Q: What does r²SCAN give for BaB₄Se₇ (space group Pmn2₁, orthorhombic) (T = 600 K)?
A: The lattice thermal conductivity (a) is 1.5 W/(m K), the lattice thermal conductivity (b) is 2.0 W/(m K) and the lattice thermal conductivity (c) is 2.1 W/(m K).

Q: What does r²SCAN+U give for Ca₂MoO₄ (space group Pbca, orthorhombic) (T = 300 K)?
A: The lattice thermal conductivity is 5.7 W/(m K), the isotopically pure lattice thermal conductivity is 5.8 W/(m K), the lattice thermal conductivity in 100 nm grains is 4.2 W/(m K), the lattice thermal diffusivity is 2.3 mm²/s, the isochoric heat capacity is 2.52 MJ/(m³ K) and the heat capacity weighted anharmonic linewidth percent of frequency is 2.0.

Q: What does r²SCAN give for Mg₂SnGeP₄ (space group I4̄, tetragonal) (T = 600 K)?
A: The lattice thermal conductivity (a) is 8.0 W/(m K), the lattice thermal conductivity (b) is 8.0 W/(m K) and the lattice thermal conductivity (c) is 8.8 W/(m K).

Q: What does r²SCAN give for BiCuNiS₃ (space group P2₁2₁2₁, orthorhombic) (T = 600 K)?
A: The lattice thermal conductivity is 1.2 W/(m K), the isotopically pure lattice thermal conductivity is 1.2 W/(m K), the lattice thermal conductivity in 100 nm grains is 0.86 W/(m K), the lattice thermal diffusivity is 0.56 mm²/s, the isochoric heat capacity is 2.12 MJ/(m³ K) and the heat capacity weighted anharmonic linewidth percent of frequency is 4.4.

Q: What does r²SCAN give for Y₆UO₁₂ (space group R3̄, rhombohedral) (T = 600 K)?
A: The lattice thermal conductivity (a) is 2.5 W/(m K), the lattice thermal conductivity (b) is 2.5 W/(m K) and the lattice thermal conductivity (c) is 3.0 W/(m K).

Q: What does r²SCAN+U give for brownmillerite La₂Co₂O₅ (T = 300 K)?
A: The lattice thermal conductivity is 2.4 W/(m K), the isotopically pure lattice thermal conductivity is 2.4 W/(m K), the lattice thermal conductivity in 100 nm grains is 1.9 W/(m K), the lattice thermal diffusivity is 0.93 mm²/s, the isochoric heat capacity is 2.53 MJ/(m³ K) and the heat capacity weighted anharmonic linewidth percent of frequency is 3.9.

Q: What does r²SCAN give for Ba₂ZnTeO₆ (space group Fm3̄m, cubic) (T = 300 K)?
A: The lattice thermal conductivity is 4.4 W/(m K), the isotopically pure lattice thermal conductivity is 4.5 W/(m K), the lattice thermal conductivity in 100 nm grains is 3.5 W/(m K), the lattice thermal diffusivity is 1.8 mm²/s, the isochoric heat capacity is 2.51 MJ/(m³ K) and the heat capacity weighted anharmonic linewidth percent of frequency is 2.2.

Q: What does r²SCAN give for zircon-type YAsO₄ (T = 600 K)?
A: The lattice thermal conductivity (a) is 5.4 W/(m K), the lattice thermal conductivity (b) is 5.4 W/(m K) and the lattice thermal conductivity (c) is 8.6 W/(m K).